Computed values

DFT-r2SCAN gives Ni2ZrGe [Pnma] a crystal density of 8.18 g/cm^3, a formation energy with respect to competing phases of 70 meV/atom, an atomisation energy per atom of 5.32 eV atom⁻¹ and a DOS at the Fermi level of 0.48 per eV per atom.
DFT-HSE06 gives Sc7HoLa8O24 [P-1] (spin-unpolarized) a crystal density of 6.08 g/cm^3.
r2SCAN+rVV10 predicts that WNbSeS3 [Pm] has a crystal density of 6.44 g/cm^3, a formation energy with respect to competing phases of 27 meV/atom, an atomisation energy per atom of 5.51 eV atom⁻¹ and a DOS at the Fermi level of 0.38 per eV per atom.
r2SCAN+rVV10 predicts that rhombohedral GaLaO3 has a crystal density of 7.29 g/cm^3, a formation energy with respect to competing phases of -44 meV/atom and an atomisation energy per atom of 6.21 eV atom⁻¹. Experimentally, GaLaO3 (perovskite, Pnma) has a density of 7.208 g/cm³ (from unit-cell volume).
DFT-r2SCAN predicts that Pt3La4Te [P63/mmc] has a crystal density of 9.01 g/cm^3, a formation energy with respect to competing phases of 18 meV/atom, an atomisation energy per atom of 5.77 eV atom⁻¹ and a DOS at the Fermi level of 0.19 per eV per atom.
rev-vdW-DF2 gives arsenopyrite-type FeSbS a crystal density of 7.03 g/cm^3 and a formation energy with respect to competing phases of -67 meV/atom. Experiment gives it a density of 6.987 g/cm³ (gudmundite, X-ray).
DFT-r2SCAN predicts that Ga2Y6O [P21/c] has a crystal density of 5.10 g/cm^3, a formation energy with respect to competing phases of 50 meV/atom, an atomisation energy per atom of 4.72 eV atom⁻¹ and a DOS at the Fermi level of 0.41 per eV per atom.
DFT-r2SCAN gives TiGeO4 [Cmcm] a crystal density of 4.40 g/cm^3, a formation energy with respect to competing phases of 137 meV/atom and an atomisation energy per atom of 5.76 eV atom⁻¹.
DFT-r2SCAN gives Mn10Si3Sb3 [P-62m] a crystal density of 6.92 g/cm^3, a formation energy with respect to competing phases of 231 meV/atom, an atomisation energy per atom of 3.43 eV atom⁻¹ and a DOS at the Fermi level of 0.44 per eV per atom.
DFT-r2SCAN predicts that In2CaO4 [Fd-3m] has a crystal density of 5.55 g/cm^3, a formation energy with respect to competing phases of 16 meV/atom and an atomisation energy per atom of 4.85 eV atom⁻¹.
DFT-r2SCAN predicts that Rh2SrAs2 [I4/mmm] has a crystal density of 7.38 g/cm^3, a formation energy with respect to competing phases of 7 meV/atom, an atomisation energy per atom of 4.57 eV atom⁻¹ and a DOS at the Fermi level of 0.60 per eV per atom.
r2SCAN+U predicts that CaCo3O13P3 [P21/m] has a crystal density of 3.69 g/cm^3 and a formation energy with respect to competing phases of 36 meV/atom.